DFT results

With r2SCAN meta-GGA, we obtain for substitutional Ga on the Mg site (GaMg) in C15b Laves phase Cu4MgSn (1 of 4 replaced) a substitution energy of 1.00 eV.